* Ag3TiF7 in R3m, neutral Ar in an interstitial position (Ar_i), 33-atom cell: HSE theoretical largest gap near EF 3.223 eV, theoretical E_LUMO − E_HOMO 3.223 eV
* PbZnSe2 in P63mc, two-dimensional crystal, 1 layer: GW (G0W0@HSE06) theoretical bandgap energy 1.61 eV
* (11-20)-oriented BaPtZn surface in P-6m2, 4.4 Å film: HSE (remark: doubtful: it includes the strain energy of another functional's geometry) surface formation energy 0.56 J/m^2
* Hf3TiN4 in P4/mmm, neutral Hf vacancy (site 2 of 2), 32-atom cell, from the pure elements: GGA-PBEsol formation enthalpy 2.62 eV
* In6N5As in P31m: WC (remark: doubtful: it includes the strain energy of another functional's geometry) heat of formation -0.08 eV per atom
* (111)-oriented Y2Ni6B surface in Fm-3m, 8.9 Å film: GGA-PBEsol N(E) within ~0.2 eV of EF 0.525 states/eV per atom
* ZnCd5Se3S3 in Pm: Stillinger-Weber (force field) Hill shear modulus 36.09 GPa, aggregate Young's modulus Y (VRH) 90.24 GPa, max. Γ phonon freq. (computed cell) 408.8 cm^-1, Poisson's ratio (Hill) 0.250, polycrystalline longitudinal sound velocity 4.548 km s⁻¹, vt (polycrystal) 2.625 km s⁻¹
* Eu2ZnIn3 in Cm: HSE N(E) within ~0.4 eV of EF 0.332 states/eV per atom, spin polarisation near the Fermi level 0.05 %, maximum local spin moment 7.002 Bohr magnetons, E_mix (ref. EuIn2 and EuZn2, both Imma) -25.89 meV/atom
* Ga4N3P, (11-20) thin film, about 8 Å thick (on the ordered crystal's own axes): r²SCAN VBM depth below vacuum 4.98 eV
* ScAgHfSe4 in Imma: HSE theoretical bandgap energy 1.15 eV
* TiV2Cr in P4/mmm, neutral vanadium on the Cr site, 32-atom cell: r²SCAN N(E) within ~0.4 eV of EF 1.346 states/eV per atom
* CoIn8 in P31m: GGA-PBEsol N(E) within ~0.4 eV of EF 0.491 states/eV per atom
* (10-10)-oriented CuGe surface in P63/mmc, 13.1 Å film: HSEsol+SOC theoretical bandgap energy 0.00 eV
* ruthenium(IV) oxide in P42/mnm, neutral O monovacancy (VO), 24-atom cell, O-rich: GGA-PBEsol formation enthalpy 3.84 eV
* Ru12AlGa2 in I4/m: PET-OMat-S (machine-learned potential) heat of formation -0.01 eV per atom
* LaVOSe2 in C2/m, Mn replacing vanadium (Mn_V) (12-fold site), 1 in 6: HSE N(E) within ~0.4 eV of EF 0.048 states/eV per atom, spin polarisation near the Fermi level 77.50 %, total magnetization of the cell 14 Bohr magnetons, maximum local spin moment 3.580 Bohr magnetons
* (010)-oriented Sc2VC2 surface in C2/c, 4.8 Å film: r²SCAN N(E) within ~0.2 eV of EF 0.890 states/eV per atom
* (11-20)-oriented BaPtAl2 surface in R3m, 10.9 Å film: r2SCAN+rVV10 (remark: doubtful) N(E) within ~0.2 eV of EF 0.524 states/eV per atom
* Y2GeAs in Cmcm: HSE theoretical bandgap energy 0.00 eV
* (10-10)-oriented V2GaC surface in P63/mmc, 10.0 Å film: rev-vdW-DF2 N(E) within ~0.2 eV of EF 0.818 states/eV per atom
* K2CdGeO4 in I-4: GGA-PBEsol lowest zone-centre optic mode frequency (negative when imaginary) 77.19 cm^-1
* BaAgSi in P63/mmc: PET-OMAD-S (machine-learned potential) lowest zone-centre optic mode frequency (negative when imaginary) 57.18 cm^-1
* CaIn2As2O7 in R32: HSE12 K0 56 GPa
* Ti3RhZn2 in P4mm, Cd replacing Zn (CdZn) (next to 1 Rh, 9 Ti and 4 Zn), 1 in 8: GGA-PBEsol substitution energy E_sub 0.62 eV